Simulation summary

| Crystal | Symmetry | Method | Remark | Result |
|---|---|---|---|---|
| YbRhH3 | Pm-3m, no. 221 | DFT-PBEsol | - | energy to lift an f electron into the empty bands, in the Hubbard-I limit 0.7 eV |
| CaBi2Br2 | P-3m1 | r2SCAN+rVV10 | or more | hole mass in the heaviest direction 50 mₑ |
| chalcopyrite-type copper iron selenide | - | DFT-r2SCAN | - | largest atomic moment 3.43 μB; magnetisation 0.00 T |
| Ca3Ga2Ge | Cmcm, no. 63 | r2SCAN+rVV10 | - | magnetic moment 0.00 μB/atom |